{"compound": "zinc monoxide (ZnO)", "system": "missing O atom adjacent to an In-on-Zn substitution, most stable geometry for each charge state", "method": "HSE06 hybrid DFT", "remark": "not checked against measurements", "minimum principal component of the elastic dipole tensor, charge state +1, Fermi level at the valence band maximum (positive for expansion) [eV]": 2.3, "middle of the three eigenvalues of the elastic dipole P, charge state q = +1, Fermi level pinned at the VBM, P > 0 for expansion [eV]": 3.2, "largest principal elastic dipole component, q = +1, Fermi level referenced to and set at the VBM (positive sign for lattice dilation) [eV]": 3.5}
{"compound": "aluminium arsenide (AlAs)", "system": "Si-on-Al substitution adjacent to an O-on-As substitution, most stable geometry for each charge state", "method": "HSE06 hybrid DFT", "remark": "not checked against measurements", "lowest eigenvalue of the elastic dipole tensor in charge state 0 (positive for lattice expansion) [eV]": -19.1, "median of the three elastic dipole tensor eigenvalues for the defect with charge 0 (positive when the crystal tends to expand) [eV]": -19.1, "highest principal component of the elastic dipole tensor, P_max (charge state 0, positive for expansion of the host) [eV]": -0.2}
{"compound": "zinc-blende InP", "space_group": "F-43m", "system": "O on P's site next to Sn on In's site, in its lowest form at each charge", "method": "r2SCAN meta-GGA", "remark": "the pair may not be bound", "minimum principal component of the elastic dipole tensor, charge state +2, Fermi level at the valence band maximum (positive for expansion) [eV]": -5.6, "middle of the three eigenvalues of the elastic dipole P, charge state q = +2, Fermi level pinned at the VBM, P > 0 for expansion [eV]": -5.4, "largest principal elastic dipole component, q = +2, Fermi level referenced to and set at the VBM (positive sign for lattice dilation) [eV]": 1.4}
{"compound": "low quartz (silicon(IV) oxide)", "system": "interstitial K atom adjacent to a C-on-Si substitution, most stable geometry for each charge state", "method": "DD-r2SCAN", "remark": "depends on the cell's size; not checked against measurements", "minimum principal component of the elastic dipole tensor, charge state +1, Fermi level at the valence band maximum (positive for expansion) [eV]": -5.8, "middle of the three eigenvalues of the elastic dipole P, charge state q = +1, Fermi level pinned at the VBM, P > 0 for expansion [eV]": -4.6, "largest principal elastic dipole component, q = +1, Fermi level referenced to and set at the VBM (positive sign for lattice dilation) [eV]": 4.7}
{"compound": "monoclinic gallium sesquioxide", "system": "Cd-on-Ga substitution, most stable geometry for each charge state", "method": "HSE06 hybrid DFT", "remark": "not checked against measurements", "minimum principal component of the elastic dipole tensor, charge state -1, Fermi level at the valence band maximum (positive for expansion) [eV]": 11.7, "middle of the three eigenvalues of the elastic dipole P, charge state q = -1, Fermi level pinned at the VBM, P > 0 for expansion [eV]": 12.8, "largest principal elastic dipole component, q = -1, Fermi level referenced to and set at the VBM (positive sign for lattice dilation) [eV]": 15.3}
{"compound": "monoclinic zirconium(IV) oxide", "space_group": "P21/c", "system": "Nb-on-Zr substitution adjacent to a Ga-on-Zr substitution, most stable geometry for each charge state", "method": "HSE06 hybrid DFT", "remark": "the pair may not be bound; the supercell may bias an open shell's anisotropy; not checked against measurements", "minimum principal component of the elastic dipole tensor, charge state -2, Fermi level at the valence band maximum (positive for expansion) [eV]": -9.2, "middle of the three eigenvalues of the elastic dipole P, charge state q = -2, Fermi level pinned at the VBM, P > 0 for expansion [eV]": -3.1, "largest principal elastic dipole component, q = -2, Fermi level referenced to and set at the VBM (positive sign for lattice dilation) [eV]": 3.4}
{"compound": "hexagonal lanthanum sesquioxide", "system": "missing O atom adjacent to a Zr-on-La substitution, most stable geometry for each charge state", "method": "r2SCAN meta-GGA", "remark": "not checked against measurements", "minimum principal component of the elastic dipole tensor, charge state +1, Fermi level at the valence band maximum (positive for expansion) [eV]": -6.7, "middle of the three eigenvalues of the elastic dipole P, charge state q = +1, Fermi level pinned at the VBM, P > 0 for expansion [eV]": -4.8, "largest principal elastic dipole component, q = +1, Fermi level referenced to and set at the VBM (positive sign for lattice dilation) [eV]": 0.0}
{"compound": "zircon-type hafnium(IV) silicate", "system": "Si antisite on the Hf site adjacent to a P-on-Si substitution, most stable geometry for each charge state", "method": "HSE06 hybrid DFT", "remark": "the supercell may bias an open shell's anisotropy; not checked against measurements", "lowest eigenvalue of the elastic dipole tensor in charge state 0 (positive for lattice expansion) [eV]": -7.2, "median of the three elastic dipole tensor eigenvalues for the defect with charge 0 (positive when the crystal tends to expand) [eV]": -2.2, "highest principal component of the elastic dipole tensor, P_max (charge state 0, positive for expansion of the host) [eV]": 4.8}
{"compound": "gallium mononitride (GaN)", "system": "missing Ga atom adjacent to a Mn-on-Ga substitution, most stable geometry for each charge state", "method": "DD-r2SCAN", "remark": "the spin is unsure; not checked against measurements", "lowest eigenvalue of the elastic dipole tensor in charge state 0 (positive for lattice expansion) [eV]": 0.6, "median of the three elastic dipole tensor eigenvalues for the defect with charge 0 (positive when the crystal tends to expand) [eV]": 5.3, "highest principal component of the elastic dipole tensor, P_max (charge state 0, positive for expansion of the host) [eV]": 6.7}
{"compound": "α-Al2O3", "space_group": "R-3c", "system": "Ca on Al's site next to N on O's site, in its lowest form at each charge", "method": "r2SCAN meta-GGA", "remark": "the supercell may bias an open shell's anisotropy; not checked against measurements", "minimum principal component of the elastic dipole tensor, charge state -1, Fermi level at the valence band maximum (positive for expansion) [eV]": 12.9, "middle of the three eigenvalues of the elastic dipole P, charge state q = -1, Fermi level pinned at the VBM, P > 0 for expansion [eV]": 29.2, "largest principal elastic dipole component, q = -1, Fermi level referenced to and set at the VBM (positive sign for lattice dilation) [eV]": 30.3}
{"compound": "4H-carborundum", "space_group": "P63mc", "system": "vanadium-on-Si substitution, most stable geometry for each charge state", "method": "r2SCAN meta-GGA", "remark": "not checked against measurements", "minimum principal component of the elastic dipole tensor, charge state -1, Fermi level at the valence band maximum (positive for expansion) [eV]": 8.3, "middle of the three eigenvalues of the elastic dipole P, charge state q = -1, Fermi level pinned at the VBM, P > 0 for expansion [eV]": 8.3, "largest principal elastic dipole component, q = -1, Fermi level referenced to and set at the VBM (positive sign for lattice dilation) [eV]": 9.1}
{"compound": "cubic Sc2O3", "space_group": "Ia-3", "system": "interstitial As, in the lowest form on its migration path", "method": "r2SCAN meta-GGA", "remark": "not checked against measurements", "minimum principal component of the elastic dipole tensor, charge state -1, Fermi level at the valence band maximum (positive for expansion) [eV]": 16.6, "middle of the three eigenvalues of the elastic dipole P, charge state q = -1, Fermi level pinned at the VBM, P > 0 for expansion [eV]": 19.7, "largest principal elastic dipole component, q = -1, Fermi level referenced to and set at the VBM (positive sign for lattice dilation) [eV]": 32.9}
{"compound": "gallium(III) antimonide (GaSb)", "system": "missing Sb atom adjacent to a Si-on-Sb substitution, most stable geometry for each charge state", "method": "HSE06 hybrid DFT", "remark": "not checked against measurements", "lowest eigenvalue of the elastic dipole tensor in charge state 0 (positive for lattice expansion) [eV]": -17.2, "median of the three elastic dipole tensor eigenvalues for the defect with charge 0 (positive when the crystal tends to expand) [eV]": -5.9, "highest principal component of the elastic dipole tensor, P_max (charge state 0, positive for expansion of the host) [eV]": -4.6}
{"compound": "rock-salt TaC", "space_group": "Fm-3m", "system": "In on Ta's site next to a vacancy of Ta, in the lowest form on its migration path", "method": "r2SCAN meta-GGA", "remark": "a rival form or path lies close; not checked against measurements", "lowest principal value of the force dipole tensor (positive when it dilates the crystal) [eV]": 2.1, "P2, elastic dipole tensor eigenvalue with P1 ≤ P2 ≤ P3 (positive for expansion) [eV]": 4.7, "largest principal value of the elastic dipole tensor (positive for lattice expansion) [eV]": 4.7}
{"compound": "nickel (Ni)", "system": "In–vacancy pair, in the lowest-energy configuration along its migration path", "method": "RPBE", "remark": "this method missed its lab check", "lowest principal value of the force dipole tensor (positive when it dilates the crystal) [eV]": 2.8, "P2, elastic dipole tensor eigenvalue with P1 ≤ P2 ≤ P3 (positive for expansion) [eV]": 6.6, "largest principal value of the elastic dipole tensor (positive for lattice expansion) [eV]": 7.7}
{"compound": "elemental silicon (Si)", "system": "substitutional Sb adjacent to substitutional Al, most stable geometry for each charge state", "method": "HSE06 hybrid DFT", "lowest eigenvalue of the elastic dipole tensor in charge state 0 (positive for lattice expansion) [eV]": 9.3, "median of the three elastic dipole tensor eigenvalues for the defect with charge 0 (positive when the crystal tends to expand) [eV]": 10.2, "highest principal component of the elastic dipole tensor, P_max (charge state 0, positive for expansion of the host) [eV]": 10.2}
{"compound": "aluminium nitride (AlN)", "system": "Zr-on-Al substitution adjacent to a Hf-on-Al substitution, most stable geometry for each charge state", "method": "HSE06 hybrid DFT", "remark": "not checked against measurements", "minimum principal component of the elastic dipole tensor, charge state +1, Fermi level at the valence band maximum (positive for expansion) [eV]": 20.6, "middle of the three eigenvalues of the elastic dipole P, charge state q = +1, Fermi level pinned at the VBM, P > 0 for expansion [eV]": 24.1, "largest principal elastic dipole component, q = +1, Fermi level referenced to and set at the VBM (positive sign for lattice dilation) [eV]": 25.3}
{"compound": "monoclinic hafnium(IV) oxide", "system": "Ta-on-Hf substitution adjacent to a Lu-on-Hf substitution, most stable geometry for each charge state", "method": "HSEsol", "remark": "the supercell may bias an open shell's anisotropy; not checked against measurements", "minimum principal component of the elastic dipole tensor, charge state -1, Fermi level at the valence band maximum (positive for expansion) [eV]": 2.4, "middle of the three eigenvalues of the elastic dipole P, charge state q = -1, Fermi level pinned at the VBM, P > 0 for expansion [eV]": 3.5, "largest principal elastic dipole component, q = -1, Fermi level referenced to and set at the VBM (positive sign for lattice dilation) [eV]": 8.4}
{"compound": "gallium monoarsenide (GaAs)", "system": "S-on-As substitution adjacent to an As antisite on the Ga site, most stable geometry for each charge state", "method": "DD-r2SCAN", "minimum principal component of the elastic dipole tensor, charge state +1, Fermi level at the valence band maximum (positive for expansion) [eV]": -2.6, "middle of the three eigenvalues of the elastic dipole P, charge state q = +1, Fermi level pinned at the VBM, P > 0 for expansion [eV]": -2.6, "largest principal elastic dipole component, q = +1, Fermi level referenced to and set at the VBM (positive sign for lattice dilation) [eV]": 13.0}
{"compound": "rhombohedral LaAlO3", "space_group": "R-3c", "system": "Mg on Al's site next to a vacancy of O, in its lowest form at each charge", "method": "r2SCAN meta-GGA", "remark": "rough, as the host's stress is far from linear; not checked against measurements", "minimum principal component of the elastic dipole tensor, charge state +1, Fermi level at the valence band maximum (positive for expansion) [eV]": 4.3, "middle of the three eigenvalues of the elastic dipole P, charge state q = +1, Fermi level pinned at the VBM, P > 0 for expansion [eV]": 5.4, "largest principal elastic dipole component, q = +1, Fermi level referenced to and set at the VBM (positive sign for lattice dilation) [eV]": 7.9}
{"compound": "zircon (ZrSiO4)", "system": "interstitial K atom, in the lowest-energy configuration along its migration path", "method": "HSE06 hybrid DFT", "remark": "not checked against measurements", "minimum principal component of the elastic dipole tensor, charge state +1, Fermi level at the valence band maximum (positive for expansion) [eV]": 8.2, "middle of the three eigenvalues of the elastic dipole P, charge state q = +1, Fermi level pinned at the VBM, P > 0 for expansion [eV]": 25.5, "largest principal elastic dipole component, q = +1, Fermi level referenced to and set at the VBM (positive sign for lattice dilation) [eV]": 26.8}
{"compound": "zinc blende ZnS", "space_group": "F-43m", "system": "Al-on-Zn substitution adjacent to an Al-on-Zn substitution, most stable geometry for each charge state", "method": "HSE06 hybrid DFT", "remark": "not checked against measurements", "lowest eigenvalue of the elastic dipole tensor in charge state 0 (positive for lattice expansion) [eV]": -1.8, "median of the three elastic dipole tensor eigenvalues for the defect with charge 0 (positive when the crystal tends to expand) [eV]": 0.9, "highest principal component of the elastic dipole tensor, P_max (charge state 0, positive for expansion of the host) [eV]": 2.0}
{"compound": "rutile SnO2", "space_group": "P42/mnm", "system": "Ta on Sn's site next to Zn on Sn's site, in its lowest form at each charge", "method": "HSEsol", "remark": "the supercell may bias an open shell's anisotropy; not checked against measurements", "lowest eigenvalue of the elastic dipole tensor in charge state 0 (positive for lattice expansion) [eV]": -5.8, "median of the three elastic dipole tensor eigenvalues for the defect with charge 0 (positive when the crystal tends to expand) [eV]": -3.2, "highest principal component of the elastic dipole tensor, P_max (charge state 0, positive for expansion of the host) [eV]": 6.9}
{"compound": "disilicon dinitride oxide (Si2N2O)", "space_group": "Cmc21", "system": "missing O atom adjacent to a B-on-Si substitution, most stable geometry for each charge state", "method": "HSE06 hybrid DFT", "remark": "the supercell may bias an open shell's anisotropy; not checked against measurements", "lowest eigenvalue of the elastic dipole tensor in charge state 0 (positive for lattice expansion) [eV]": -6.7, "median of the three elastic dipole tensor eigenvalues for the defect with charge 0 (positive when the crystal tends to expand) [eV]": -3.9, "highest principal component of the elastic dipole tensor, P_max (charge state 0, positive for expansion of the host) [eV]": 0.7}